Calculated properties

triclinic CsMoOBr3F2 (P-1), (1 0 1) facet | r²SCAN+rVV10 | surface energy per unit area: 0.16 J m-2
hexagonal germanium monosulfide (GeS) (P6_3mc), (10-10) facet | r²SCAN (remark: perhaps lowered by a distortion) | surface energy per unit area: 0.12 J m-2
C49 titanium disilicide, (0 1 0) facet | r²SCAN+rVV10 | surface energy per unit area: 2.03 J m-2
cubic Sc4SnSb3 (Pm-3m), (1 0 0) facet | r²SCAN | surface energy per unit area: 0.65 J m-2
rhombohedral MgAl2SiO6 (R3), (02-21) facet | r²SCAN | surface energy per unit area: 1.88 J m-2
orthorhombic TlAgZn2As2Se6 (I222), (1 0 0) facet | r²SCAN | surface energy per unit area: 0.40 J m-2
Cs2RbBi2NbV2O12 (C2/c), (110) surface | PBEsol | surface energy per unit area: 0.34 J m-2
alpha-magnesium silver antimonide, (1 1 0) facet | r²SCAN (remark: perhaps lowered by a distortion) | surface energy per unit area: 0.52 J m-2
tetragonal Tl2Pd2O5 (P4_2/mmc), (2 1 0) facet | r²SCAN | surface energy per unit area: 0.87 J m-2
rock-salt LaO (Fm-3m), (311) surface | r²SCAN | surface energy per unit area: 1.04 J m-2
rhombohedral Cs4PrDy2BiSeS7 (R3m), (0001) facet | r²SCAN | surface energy per unit area: 0.41 J m-2
Hf6InSb (Pm-3), (312) surface | r²SCAN | surface energy per unit area: 1.68 J m-2
rutile iron dioxide, (1 0 0) facet | r²SCAN | surface energy per unit area: 0.56 J m-2
orthorhombic LaOs2B2 (Fddd), (1 1 0) facet | r²SCAN | surface energy per unit area: 1.86 J m-2
tetragonal MgAl2Te4 (I-4), (1 0 1) facet | r²SCAN (remark: may be polar) | surface energy per unit area: 0.41 J m-2
cubic K6Mg3As4S12 (I-43d), (2 1 1) facet | r²SCAN (remark: may be polar) | surface energy per unit area: 0.49 J m-2
Zn2SiO4 (R-3), (21-31) surface | PBEsol | surface energy per unit area: 0.96 J m-2
monoclinic Cs4Al2O4(O2) (P2/m), (1 0 1) facet | r²SCAN | surface energy per unit area: 0.57 J m-2
hexagonal KZnN (P6_3/mmc), (11-22) facet | r²SCAN (remark: may be polar) | surface energy per unit area: 0.42 J m-2
calcite-type lutetium borate, (10-17) facet | r²SCAN | surface energy per unit area: 1.18 J m-2
orthorhombic Ca4(O2)F6 (Cmmm), (0 2 1) facet | r²SCAN+rVV10 | surface energy per unit area: 0.51 J m-2
Nd2Zn6PbGe2 (Amm2), (010) surface | r²SCAN | surface energy per unit area: 0.90 J m-2
hexagonal Sr3Mg6Sn2Si3 (P6_3/m), (11-20) facet | r²SCAN (remark: may be polar) | surface energy per unit area: 0.78 J m-2
rhombohedral IrAlSi6 (R-3m), (10-17) facet | r²SCAN | surface energy per unit area: 1.41 J m-2